[r2SCAN meta-GGA] NaCdSb (sodium cadmium antimonide) (#62), +2.4% (100) biaxial strain, out-of-plane dimension fixed: mean nearest-neighbour distance = 3.054 Å, shortest Cd–X distance (X in the first shell) = 2.950 Å, maximum first-shell Cd–neighbour separation r_max = 2.984 Å
[r2SCAN meta-GGA] In2Ga2P3As (#160), +3% strain along [0001], no Poisson relaxation: mean nearest-neighbour distance = 2.485 Å, shortest Ga–X distance (X in the first shell) = 2.411 Å, maximum first-shell Ga–neighbour separation r_max = 2.489 Å
[r2SCAN+D3(BJ)] WMoS4 (tungsten molybdenum sulfide) (#8), -3.6% (100) biaxial strain, out-of-plane dimension fixed: mean nearest-neighbour distance = 2.376 Å, shortest Mo–X distance (X in the first shell) = 2.373 Å, maximum first-shell Mo–neighbour separation r_max = 2.382 Å
[DFT (PBEsol)] NaAg2Br2I (#156), +3% (11-20) biaxial strain, out-of-plane dimension fixed: mean nearest-neighbour distance = 2.908 Å, shortest Na–X distance (X in the first shell) = 2.968 Å, maximum first-shell Na–neighbour separation r_max = 3.327 Å
[DFT (PBE)] Ta3Zr3Sb2 (tantalum zirconium antimonide) (#25), lattice fixed to that of Ta3Nb3Sb2: mean nearest-neighbour distance = 2.694 Å, average of the 14 shortest interatomic distances from the Zr site = 3.083 Å
[DFT (PBEsol)] SnGeO4 (#65), [100]–[001] shear strain: +2.25%: mean nearest-neighbour distance = 1.927 Å, shortest O–X distance (X in the first shell) = 1.884 Å, maximum first-shell O–neighbour separation r_max = 2.079 Å
[DFT (PBE)] MnCuZnAl (P4mm), +3.38% shear strain between [100] and [001]: mean nearest-neighbour distance = 2.572 Å, shortest Mn–X distance (X in the first shell) = 2.559 Å, maximum first-shell Mn–neighbour separation r_max = 2.763 Å
[DFT (PBEsol)] Sr2PbSnO6 (strontium lead tin oxide) (#123), lattice fixed to that of Ba2PbSnO6: mean nearest-neighbour distance = 2.245 Å, average of the 12 shortest interatomic distances from the Sr site = 2.974 Å
[DFT (PBE)] CoGa (Pm-3m), on the lattice of RuGa: mean nearest-neighbour distance = 2.624 Å, average of the 8 shortest interatomic distances from the Co site = 2.624 Å
[DFT (PBE)] Ge4Te3S, sheet, +2.4% biaxial strain in its plane: mean nearest-neighbour distance = 2.579 Å, geometric thickness (center to center of the outermost atoms) = 2.993 Å, shortest Ge–X distance (X in the first shell) = 2.403 Å, maximum first-shell Ge–neighbour separation r_max = 3.290 Å
[DFT (PBEsol)] MnP (manganese phosphide) (#194), lattice fixed to that of MnAs: mean nearest-neighbour distance = 2.459 Å, average of the 6 shortest interatomic distances from the P site = 2.459 Å
[DFT (PBE)] BaMnPBi (#139), -4.5% strain along [001], no Poisson relaxation (remark: not the ground state): mean nearest-neighbour distance = 2.854 Å, shortest P–X distance (X in the first shell) = 2.431 Å, maximum first-shell P–neighbour separation r_max = 2.431 Å
[DFT (PBEsol)] intermetallic WFe (#65), +2% strain along [001], no Poisson relaxation: mean nearest-neighbour distance = 2.604 Å, shortest Fe–X distance (X in the first shell) = 2.604 Å, maximum first-shell Fe–neighbour separation r_max = 3.131 Å
[r2SCAN meta-GGA] WMoS2Te2, sheet, +2% biaxial strain in its plane: mean nearest-neighbour distance = 2.517 Å, geometric thickness (center to center of the outermost atoms) = 3.602 Å, shortest Mo–X distance (X in the first shell) = 2.451 Å, maximum first-shell Mo–neighbour separation r_max = 2.746 Å
[DFT (PBEsol)] InCr3O4Cl4, two-dimensional structure, -0.75% in-plane biaxial strain: mean nearest-neighbour distance = 2.101 Å, geometric thickness (center to center of the outermost atoms) = 5.231 Å, shortest Cr–X distance (X in the first shell) = 1.941 Å, maximum first-shell Cr–neighbour separation r_max = 2.040 Å
[r2SCAN meta-GGA] Cd4Se3Te (Cm), +1.12% shear strain between [010] and [100]: mean nearest-neighbour distance = 2.676 Å, shortest Cd–X distance (X in the first shell) = 2.646 Å, maximum first-shell Cd–neighbour separation r_max = 2.826 Å